TiV2MoO6 (R3, No. 146), Ta incorporated on the Ti sublattice, 1 of 4 replaced by PBEsol (remark: doubtful) => calculated occupied-unoccupied gap 0.000 eV
MnCr2O8 (P-3, No. 147), two-dimensional (2D) nanosheet, 1 layer thick by rVV10 => cleavage energy E_cl 0.32 J/m^2
Zr4PtGa (I422), Y substituting for Zr, 1 in 16 by PBEsol => density of electronic states g(E) within roughly 0.4 eV on either side of the Fermi level 1.094 states/eV per atom
Ag2CuAl2(10-11) surface (R-3m, No. 166), 9.9 Å thick film by r²SCAN+rVV10 => work function Φ 4.18 eV
Co6CuAg (Pmm2, No. 25) by HSE06 (remark: doubtful: the cell isn't fully relaxed) => calculated energy band gap 0.00 eV
Pd2Ni3 (R-3m), (10-11) surface, 4.5 Å film by PBEsol => density of electronic states g(E) within roughly 0.2 eV on either side of the Fermi level 1.900 states/eV per atom, electron spin polarization in an energy window around E_F -62.34 %, largest on-site spin moment 0.836 μB
CeO (Fm-3m), (001) surface, 14.8 Å film by LDA (remark: doubtful: it includes the strain energy of another functional's geometry) => surface energy per unit area 1.44 J/m^2
Hf4Ni4Bi3Sb (Fmm2, No. 42) by HSE06+D3(BJ) => calculated energy band gap 0.00 eV
NaRhSe2 (R-3m, No. 166) by HSE06 => calculated E_g^dir 1.839 eV
Fe4Pt5Ni4 (I4/m, No. 87) by PBEsol => frequency of the lowest Γ-point optical mode (negative values denote imaginary frequencies) 74.48 cm^-1
InAuNiSn (P3m1), neutral Sn interstitial, 36-atom cell by GAM => density of electronic states g(E) within roughly 0.4 eV on either side of the Fermi level 0.440 states/eV per atom
YNiP2 (I-4m2, No. 119), Te incorporated on the P sublattice, 1 of 18 replaced by r²SCAN+SOC (remark: doubtful: it includes the strain energy of another functional's geometry) => ΔE_sub 1.16 eV
CaY3(0001) surface (P63/mmc, No. 194), 11.4 Å thick film by r2SCAN => surface energy per unit area 0.93 J/m^2
zinc-blende CdTe (F-43m) by WC => calculated widest gap in the density of states around E_F 0.535 eV, calculated occupied-unoccupied gap 0.535 eV; vs observed: band gap = 1.5 eV (sphalerite, at Γ)
Rh3Zn2Al (Cmmm, No. 65), neutral vacancy on the Zn sublattice (site 3 of 3), cell size N_atoms = 36 by PBEsol => density of electronic states g(E) within roughly 0.4 eV on either side of the Fermi level 0.585 states/eV per atom
ordered Hg0.2Zn0.8S0.6Se0.4(100) surface (Imm2, No. 44), 7.9 Å thick film by HSE06 => mean nearest-neighbour (NN) spacing 2.356 Å, geometric slab thickness excluding atomic radii 6.484 Å, closest atom–atom distance 2.290 Å
RuNiSi (P3m1, No. 156), Pt incorporated on the Ru sublattice (next to 5 Ni, 3 Ru and 6 Si), 8.33% Pt doping by optPBE-vdW => density of electronic states g(E) within roughly 0.4 eV on either side of the Fermi level 0.598 states/eV per atom
NbGe2 (P3212, No. 153), Mo incorporated on the Nb sublattice, 1 of 9 replaced by vdW-DF3-opt1 => density of electronic states g(E) within roughly 0.4 eV on either side of the Fermi level 0.363 states/eV per atom
Co2Pd3Ni2 (R3m), Cu substituting for Co (next to 6 Co and 6 Pd), 25% Cu by PBEsol => a 2.623 Å, c-axis length 43.98 Å, doped-site bond distance d_avg, averaged over the 12 nearest neighbours 2.622 Å, change in average atomic volume 0.358 %
TaO2F (Imma, No. 74), neutral vacancy on the Ta sublattice, cell size N_atoms = 32 by r2SCAN => net spin magnetic moment per cell 3 μB, largest on-site spin moment 0.644 μB
NbSe2IBr (P-1), S substituting for I, 1 in 6 by PBEsol (remark: doubtful) => calculated widest gap in the density of states around E_F 0.338 eV
Hf3Ti3Ge2Si(10-10) surface (P-62m, No. 189), 6.0 Å thick film by HSE06 => calculated energy band gap 0.00 eV
reidite (ZrSiO4) (I41/a, No. 88), Se incorporated on the Si sublattice, 1 of 4 replaced by HSE06 => c-axis length 10.48 Å, doped-site bond distance d_avg, averaged over the 4 nearest neighbours 1.838 Å, change in average atomic volume 3.568 %
α-As2Te3, B incorporated on the Te sublattice (site 3 of 3), 1 of 18 replaced by LDA (remark: doubtful: it includes the strain energy of another functional's geometry) => ΔE_sub 2.87 eV